DFT results

1. YCu$_{4}$Zn$_{2}$ (#139): DFT (PBEsol) mean atomic volume 14.2 Å³/atom
2. NbMnRuIr (#216), (110) facet, 8.7 Å thick film: r2SCAN meta-GGA E$_{vac}$ − E$_{F}$ 4.65 eV
3. Ti3ZnAl2 (P4/mmm), (110) surface, 7.9 Å film: HSE06 hybrid DFT calculated band gap 0.00 eV
4. AgPtCuAl$_{5}$ (#63): r2SCAN meta-GGA near-Fermi-level density of states (DOS, window half-width ≈ 0.4 eV) 0.348 states/eV per atom, formation energy referenced to the Cmmm phases of Ag$_{2}$CuAl$_{5}$ and Pt$_{2}$CuAl$_{5}$ 6.169 meV atom⁻¹
5. SrMo$_{31}$ (#225): DFT (PBEsol) near-Fermi-level density of states (DOS, window half-width ≈ 0.4 eV) 0.622 states/eV per atom
6. Ca$_{2}$Pt$_{3}$InGa$_{4}$ (#115), In$_\text{Ca}^{0}$, 30-atom supercell: r2SCAN meta-GGA near-Fermi-level density of states (DOS, window half-width ≈ 0.4 eV) 0.416 states/eV per atom
7. Sr$_{2}$Ca$_{2}$Bi$_{2}$S (#139), (100) facet, 10.3 Å thick film: HSE12 CBM depth below vacuum 2.30 eV
8. MgHg2Zn2Te5 (R3m), (11-20) surface, 4.5 Å film: HSE06 hybrid DFT CBM depth below vacuum 3.18 eV
9. SnS (#87), (100) facet, 16.6 Å thick film: r2SCAN+rVV10 surface energy per unit area 0.17 J/m^2
10. Hf$_{2}$TiGa$_{2}$ (#127), (100) facet, 3.5 Å thick film: PET-OMat-S (machine-learned potential) surface energy per unit area 2.00 J/m^2
11. Rh$_{2}$PtIn (#139): MS-B86bl (remark: doubtful: it includes the strain energy of another functional's geometry) ΔH$_{f}$ -0.20 eV per atom
12. Ag2CuAl2 (R3m), (11-20) surface, 4.3 Å film: r2SCAN+rVV10 (remark: doubtful) near-Fermi-level density of states (DOS, window half-width ≈ 0.2 eV) 0.478 states/eV per atom
13. Co$_{2}$Pt$_{2}$Ni$_{3}$ (#160), Ag$_\text{Ni}$ (site 2 of 3), 16.7% Ag doping: r2SCAN meta-GGA near-Fermi-level density of states (DOS, window half-width ≈ 0.4 eV) 0.973 states/eV per atom, spin polarization near E$_{F}$ -68.46 %, total spin moment per cell 12.76 μB, max. atomic spin moment m$_{s}$ 2.098 μB
14. BaScAuSe3 (P21/m), (010) surface, 4.1 Å film: r2SCAN+SOC CBM depth below vacuum 3.44 eV
15. B$_{2}$PSb (#160), (11$\bar{2}$0) facet, 8.6 Å thick film: DFT-LDA CBM depth below vacuum 4.92 eV
16. Ti$_{2}$Pd$_{2}$GaBi (#122), Pd$_\text{Bi}^{0}$, 24-atom supercell, elemental reference states: optB88-vdW (remark: doubtful: it includes the strain energy of another functional's geometry) formation enthalpy 1.12 eV
17. Hf$_{5}$VC$_{2}$N$_{4}$ (#156), C$_\text{i}^{0}$, 48-atom supercell, elemental reference states: r2SCAN+rVV10 formation enthalpy 3.56 eV
18. VPd$_{2}$Ag (#123), Cu$_\text{Pd}$, sublattice concentration 1/16: r2SCAN meta-GGA near-Fermi-level density of states (DOS, window half-width ≈ 0.4 eV) 0.806 states/eV per atom
19. sinoite (Si$_{2}$N$_{2}$O), Ir$_\text{Si}$, sublattice concentration 1/24: DFT-LDA total spin moment per cell 1.001 μB, max. atomic spin moment m$_{s}$ 0.524 μB
20. ScTa$_{2}$Ga$_{4}$, thin film exposing the (101) face, around 13 Å in thickness, indices relative to the ordered structure's axes, outermost Ga exchanged for Zn: DFT (PBEsol) near-Fermi-level density of states (DOS, window half-width ≈ 0.2 eV) 0.823 states/eV per atom
21. ordered Pt$_{2}$AgSe$_{1.5}$S$_{1.5}$ (#156): DFT (PBEsol) polycrystalline transverse sound velocity 1.572 km/s, θ$_{D}$ from elastic constants 197.5 K
22. cubic SrSnO$_{3}$: HSE06 hybrid DFT polycrystalline shear modulus in the Voigt-Reuss-Hill approximation 99.75 GPa, Young's modulus E in the Hill approximation 249.4 GPa, C$_{11}$ 318.4 GPa, C$_{12}$ 90.05 GPa, C$_{44}$ 91.16 GPa, ν$_{H}$ 0.250
23. NbVMo$_{8}$Si$_{6}$ (#5), Va$_\text{Si}^{0}$ (next to 8 Mo and 2 Si), 32-atom supercell, elemental reference states: r2SCAN meta-GGA formation enthalpy 2.40 eV
24. CuAgB$_{2}$C$_{8}$N$_{8}$ (#216): WC (remark: doubtful) hole effective mass (harmonic mean over directions) 6.968 mₑ